Simulation summary

[scalar-relativistic r²SCAN] neutral Cl atom interacting with a neutral Ga atom in vacuum, lowest electronic state found, interaction energy divided by the bare nuclear Coulomb repulsion (remark: not checked against measurements): screening function (0.2 Å apart) = 0.261, screening function (0.25 Å apart) = 0.202, screening function (0.3 Å apart) = 0.156, screening function (0.35 Å apart) = 0.123, screening function (0.4 Å apart) = 0.0992, screening function (0.45 Å apart) = 0.0817
[CCSD(T)//PBE0-D3(BJ)] the gas-phase reaction ZnMe(OEt) → ZnHMe + MeCHO (remark: not checked against measurements): reaction enthalpy at 298 K = 109.9 kJ/mol